First-principles data

Fm-3m LiBr(100) on P4/nmm SnO(001); r²SCAN+rVV10 with HSE06 band edges; valence-band edge of LiBr above that of SnO -2.75 eV; conduction-band edge of LiBr above that of SnO 3.14 eV
CaCl<sub>2</sub>(110)/Si(100); r²SCAN+rVV10 with HSE06 band edges; valence-band edge of CaCl<sub>2</sub> above that of Si -3.64 eV; conduction-band edge of CaCl<sub>2</sub> above that of Si 2.28 eV
monoclinic Ga<sub>7</sub>InHg<sub>4</sub>O<sub>16</sub> in No. 12; r²SCAN+rVV10; bulk modulus K 174 GPa
CaS(100) with an Ir(100) overlayer; r²SCAN+rVV10 (remark: this method failed a lab check: work of separation); ideal work of separation 1.58 J/m^2